First-principles data

Crystal  Space group  System  Functional  Volume per atom [A^3/atom]
NbTaSi4  F222  -  DFT (PBE)  14.8
CdZrBi2  R-3m  -  DFT (PBE)  29.7
PdAg3  I4/mmm  -1.5% [001] uniaxial strain  EAM (force field)  16.3
ThSbSe  P4/nmm  -  AM05  25.8
Ba2RuTaO6  P4/mmm  +3.6% biaxial strain in the (001) plane  SevenNet-0 (machine-learned potential)  14.5
KScNb2O6  P4/mmm  -  MACE-MPA-0 (machine-learned potential)  13.0
FeCoB  Fmmm  under biaxial strain of +1.6% in the (100) plane  DFT (PBEsol)  8.7
In2CrFe3O9  Ama2  -  PBE+U  11.8